Calculated properties

hydroxylated α-cristobalite SiO2(101) with 4.9 single silanols per nm², reaction O-H* + SbCl3 → O-SbCl2* + HCl (first ligand exchange), surface cell area 1.63 nm² by RPBE//r2SCAN+rVV10 (remark: not checked against measurements) → adsorption energy before reaction (negative if bound) 0.09 eV, reaction energy (from the separated reactants to the separated products) 0.65 eV, reaction energy (from the separated reactants to the separated products, at the best site found) 0.46 eV, reaction energy (from the separated reactants to the adsorbed products, before desorption) 0.83 eV, desorption energy of the gaseous product -0.18 eV